First-principles data

1. non-defect O atom near the interface of a-InGaZnO<sub>4</sub> with an a-HfO<sub>2</sub> overlayer, 5.6 Å into the amorphous HfO2 from interface 2, total charge +1, reaction: O-H → H on another O, sought towards the channel's middle: r2SCAN (remark: one path at one site in one model; not checked against measurements) activation energy of the forward reaction 1.11 eV, E<sub>a</sub>,rev 1.53 eV, reaction energy -0.43 eV
2. rutile SnO<sub>2</sub>, H interstitial paired with In replacing Sn, charge +1, spin 1/2, about C1 symmetry, nucleus: Sn with 6 O at 2.04 to 2.09 Å, 4.91 Å from the atom with the most spin: HSE06 (remark: the isotropic part lacks core polarization) A(¹¹⁹Sn) principal value (smallest in magnitude) 12.1 MHz, intermediate-magnitude principal value of the ¹¹⁹Sn hyperfine tensor 14.1 MHz, A(¹¹⁹Sn) principal value (largest in magnitude) 14.2 MHz
3. bare GaN(10-10) surface, O atom (in OH; bonded to H, and to Ga of the surface) of reacted H2O (split into OH (on Ga) and H (on N)), adsorption density 1.01 nm⁻²: r²SCAN ΔSCF on r²SCAN+rVV10 geometries (remark: its lab check passed, but had no case like this; other products may be lower) BE(O 1s) relative to E<sub>vac</sub> of the surface prior to adsorption (single-line experimental calibration) 535.53 eV
4. monoclinic HfO<sub>2</sub> (P2<sub>1</sub>/c, no. 14), H interstitial paired with Sn replacing Hf, μ<sub>tot</sub>(q = 0) = 1 μB, μ<sub>tot</sub>(q = -1) = 0 μB, q = 0 in a metastable atomic configuration: DD-r²SCAN (remark: one charge is never the lowest (negative U); it has rearranged away from the named sites; such values missed their lab check) Franck–Condon shift d<sub>FC</sub> in charge state 0, from the geometry of charge state -1 1.72 eV, Franck–Condon shift d<sub>FC</sub> in charge state -1, from the geometry of charge state 0 1.97 eV
5. gaseous SbMe2(NiPr2), name: (diisopropylamido)dimethylantimony: ωB97X-D3(BJ) Sb–C distance (center to ligand) 2.144 Å, Sb-N internuclear distance 2.013 Å, C–Sb–C valence angle 94 deg, smallest C–Sb–N valence angle 97 deg, θ<sub>max</sub>(C–Sb–N) 99 deg
6. hafnium on the gallium site near the interface of a-Al<sub>2</sub>O<sub>3</sub> on a-InGaZnO<sub>4</sub>, d = 0.4 Å from interface 2 into a-InGaZnO<sub>4</sub>, local coordination 5 × O: HSE06 (remark: one site in one model; shallow levels aren't counted) only stable charge state within the gap of amorphous InGaZnO<sub>4</sub> 1 e
7. initially bare Mo(100), then modified (added S: 1.3 per nm²), recoil ejection of Mo from the surface, kick along the outward normal to the Mo atom, which has 9 Mo-Mo and 1 Mo-S bonds to the surface and lies 1.42 Å below the highest atom, 0.79 nm² cell at 0 K: PBEsol on r²SCAN geometries (remark: the same calculation in r2SCAN missed its lab check on differences between elements' cohesive energies) neutral Mo removal energy at frozen geometry 8.27 eV
8. fcc Ni, interstitial He diffusion, path: the lowest for long-range travel: RPBE (remark: this method missed its lab check) lowest principal value of the elastic dipole difference, saddle point minus orientation-averaged ground state (positive = expansive) -1.3 eV, middle principal value of the elastic dipole difference between the transition state and the orientational average of the ground state, positive for expansion -0.4 eV, ΔP<sub>max</sub>, largest principal elastic dipole of the transition state after subtracting the orientation-averaged ground-state dipole (positive for dilatation of the crystal) 0.9 eV
9. Ga-for-Si substitution near the interface of a-SiO<sub>2</sub> capping a-InGaZnO<sub>4</sub> (model 2), d = 5.7 Å from interface 1 into a-SiO<sub>2</sub>, local coordination 4 × O: HSE06 (remark: one site in one model; this method missed its lab check) 0/-1 CTL referenced to the VBM of amorphous InGaZnO<sub>4</sub> 0.31 eV, E<sub>c</sub> − E(0/-1), amorphous InGaZnO<sub>4</sub> 2.31 eV, 0/-1 CTL referenced to the VBM of amorphous SiO<sub>2</sub> 1.47 eV, E<sub>c</sub> − E(0/-1), amorphous SiO<sub>2</sub> 6.00 eV
10. rutile TiO<sub>2</sub> supercell (8 formula units) containing 1 oxygen vacancy and 2 Al substituting for Ti, most stable candidate in the search, (101) layer of P1 symmetry locked in plane to the IrO<sub>2</sub> lattice, rutile prototype axes: LDA (remark: not checked against measurements; the film keeps a shear from its dopants' order; undoped rutile TiO2 comes out much too soft; includes local shifts around the defects) P<sub>ion</sub> (formal charges) 11.3 μC/cm²
11. Si(111) surface with each topmost Si atom capped by a single OH, etch step (*Si)3Si(OH) + H2O(g) → (*Si)2Si(OH)2 + *SiH (H2O breaking the Si-Si back bond), simulation cell of 1.15 nm²: r²SCAN+rVV10 (remark: this method missed its lab check on barriers) energy barrier from the adsorbed reactants to the transition state 1.89 eV, E<sub>TS</sub> (relative to separated reactants) 1.05 eV, E<sub>a</sub>,rev 1.56 eV
12. polar orthorhombic (Pca21) Hf0.5Zr0.5O2 with Ba on 6.25% of the cation sites and compensating vacancies on 3.12% of the O sites, (111) film at +2% biaxial strain, one quasi-random Hf15Zr15Ba2O62 cell, lowest unconstrained path found for polarization reversal in 32 formula units: r2SCAN (remark: not checked against measurements; the polar phase is strongly distorted; may be too low) ferroelectric switching barrier 42.8 meV per formula unit
13. hydroxylated β-Ga2O3(010), with 5.8 terminal OH and 5.8 bridging OH per nm², surface Ga atom (bonded to 5 O, and to O of the adsorbate; 1.7 Å below the adsorbate-free surface's top heavy atom) beside the adsorbed product of the step O-H* + AlMe2(OiPr) → O-AlMe(OiPr)* + CH4, coverage 0.73 per nm²: PBEsol ΔSCF on r²SCAN+rVV10 geometries (remark: its lab check passed, but had no case like this; the product may have lower forms) ΔE<sub>B</sub>(Ga 2p3/2) relative to the substrate line 0.04 eV
14. gas-phase oxidative-addition pathway from IrH(PF<sub>3</sub>)<sub>3</sub> + SiH<sub>2</sub>Cl<sub>2</sub> to IrH(SiH<sub>2</sub>Cl)Cl(PF<sub>3</sub>)<sub>3</sub>: ωB97M-V//ωB97X-D3(BJ) (remark: this method missed its lab check on activation energies) ΔH‡ (298 K, singlet path, vs. separated reactants) 12.0 kJ/mol
15. amorphous In-Ga-Zn oxide (In:Ga:Zn = 2:1:2), In atom (bonded to 6 O; 3.21 Å from the defect) at an O vacancy holding two H (charge +2; as one H on metal and a hydroxyl; the missing O was bonded to 2 In and 1 Zn; nearest metals In at 1.8 Å, Zn at 2.5 Å, Zn at 2.7 Å, In at 2.8 Å and Zn at 3.2 Å): r2SCAN (remark: such values missed their lab check, which had only other elements; a learned potential made the glass; the structure isn't a minimum in HSE06; includes a lasting rearrangement of the glass; the sign means little, as η is near 1) ¹¹⁵In C_Q -125 MHz, quadrupolar asymmetry 0.93
16. perovskite SrHfO3 with 2 Na for Sr and 1 O vacancy in 8 formula units, lowest arrangement found, stress-free, space group Pm, pseudocubic axes a ≤ b ≤ c: PBEsol on r²SCAN+rVV10 geometries (remark: not checked against measurements) average Born effective charge of Sr along the a axis 2.44 e, bb component of the Born effective charge tensor averaged over Sr sites 2.42 e, average c-axis Born charge of strontium 2.51 e, average Born effective charge of Na along the a axis 1.12 e, bb component of the Born effective charge tensor averaged over Na sites 1.20 e, average c-axis Born charge of sodium 1.17 e